DFT results

PBEsol on rescaled r²SCAN geometries run on Cu in Fm-3m, substitutional-interstitial Mg-O pair (Mg on the Cu site), 108-site cell, d_pair = 1.90 Å, 4 host neighbors in common, CN(O–Cu) = 5 (remark: not checked against measurements) finished: E_bind (> 0 attractive, < 0 repulsive) = 0.750 eV
RPBE-D3//r²SCAN+rVV10 run on trisilylamine adsorbed on bare Ge(100), with buckled dimers (p(2×2)), coverage 0.78 per nm², intact (remark: the same calculation in r2SCAN+rVV10 missed its lab check; at best metastable, as a reacted form is lower in r2SCAN+rVV10) finished: E_ads (negative for stable adsorption) = -0.39 eV